Simulation summary

Within DFT (r2SCAN), cadmium(II) telluride is found to have an a of 6.558 Å, a density ρ of 5.652 g cm⁻³ and a nearest-neighbor distance averaged over all atoms of 2.840 Å. In experiments on CdTe (F-43m), a = 6.46 Å (diamond-like) and the density is 5.86 g/cm³ (cubic).

Within DFT (r2SCAN), LiMgIr4Sn4 [Pmm2] (+0.75% (001) biaxial strain) is found to have a mean density of states in a window of roughly ±0.2 eV centred on E_F of 0.405 states/eV per atom and an average in-plane stress (tensile positive) of 1.350 GPa.

columbium carbide [P63/mmc] was studied in hybrid DFT (HSE06), where its calculated band gap E_g equals 0.00 eV. Measurements on NbC (NaCl type, Fm-3m) find a band gap of 0 eV (a metal, no gap).

Co2NiIr2Al5 [P-1] (P-1 ordering) was studied in DFT (r2SCAN), where its volume per atom equals 12.3 Å³/atom.